Simulation summary

When an In atom (bonded to 5 O; 2.56 Å from the defect) at interstitial H (charge +1; as a hydroxyl; nearest metals In at 2.6 Å, Zn at 2.6 Å, Ga at 2.7 Å, In at 2.8 Å and Zn at 2.8 Å) in amorphous InGaZnO4 of low density (5.24 g/cm³) is calculated with LAK on r²SCAN geometries (remark: such values missed their lab check, which had only other elements; a learned potential made the glass), the ¹¹⁵In nuclear quadrupole coupling constant (C_Q) is -200 MHz.